Computed values

When ScSiTe₃ (P3̄1m) (T = 600 K) is calculated with r2SCAN+rVV10, the 50% thermal conductivity accumulation frequency at 100 nm grain size is 41 cm⁻¹ and the 90% thermal conductivity accumulation frequency at 100 nm grain size is 78 cm⁻¹. When BaMg2FeH8 (P-3m1) is calculated with r²SCAN, the volume is 10.2 Å³/atom. We ran r²SCAN on niobium indium carbide MAX phase and found that its rms vibrational amplitude of niobium along a single axis at T = 298 K is 0.055 Å, its rms vibrational amplitude of indium along a single axis at T = 298 K is 0.077 Å and its rms vibrational amplitude of carbon along a single axis at T = 298 K is 0.065 Å. We ran HSE06 + SOC on hole-type charge carriers in BF₆In₃ (Cmcm) and found that its (S²σ/τ)_max at T = 300 K is 9.3 ×10¹⁰ W/(m K² s), its (S²σ/τ)_max at T = 600 K is 18 ×10¹⁰ W/(m K² s) and its (S²σ/τ)_max at T = 900 K is 27 ×10¹⁰ W/(m K² s). When LiClO₄·3H₂O (P6₃mc) is calculated with r2SCAN+rVV10 (remark: without LO-TO splitting), the highest Γ-point phonon frequency is 3723 cm⁻¹. We ran r2SCAN+rVV10 and r2SCAN on SrCaMgBi2 (Cmc21) and found that its 11 component of the elastic stiffness tensor in Voigt notation is 82.6 GPa, its 12 component of the elastic stiffness tensor in Voigt notation is 30.3 GPa, its 13 component of the elastic stiffness tensor in Voigt notation is 21.7 GPa, its 22 component of the elastic stiffness tensor in Voigt notation is 64.8 GPa, its 23 component of the elastic stiffness tensor in Voigt notation is 14.6 GPa and its 33 component of the elastic stiffness tensor in Voigt notation is 47.9 GPa. When BaCrO₆Te (C2) is calculated with r2SCAN and HSE06, the ε∞ is 3.71, the ionic part of the relative permittivity is 8.83, the optical refractive index is 1.93, the birefringence is 0.283, the normal-incidence reflectance below the band gap is 0.100 and the clamped-ion polarisability is 15.1 Å³ per formula unit. When Ti3P-type GeTa₃ (T = 300 K) is calculated with r²SCAN (remark: metallic, and in good metals electrons carry most of the heat; the lattice part leaves out scattering by electrons, so may be too high), the κL along a is 6.6 W/(m·K), the κL along b is 6.6 W/(m·K) and the κ_lat (c axis) is 8.0 W/(m·K). When SrGa2Si2O8 (P21/c) (at 300 K) is calculated with r²SCAN, the frequency at 50% cumulative lattice thermal conductivity is 45 cm⁻¹ and the frequency at 90% cumulative lattice thermal conductivity is 130 cm⁻¹. When WN (Cm) is calculated with PBEsol + SOC, the ħω_max is 89 meV. We ran r2SCAN+rVV10 on TeSe2 (C2) and found that its upper limit of the energy barrier to polarisation reversal is 23.9 meV/atom, its upper limit on the depth of the polar energy well is 23.9 meV/atom, its upper bound on the ideal switching field is 3.3 MV/cm and its excess energy of the non-polar reference phase over the polar crystal is 23.9 meV/atom. When BBrN2Sr2 (trigonal) is measured, the density is 3.77 g/cm³ (X-ray density). When BBrN₂Sr₂ (R3̄m) is calculated with r²SCAN, the energy above hull (E_hull) is 0.0 meV/atom, the cohesive energy per atom is 5.06 eV atom⁻¹ and the ρ_calc is 3.75 g/cm^3.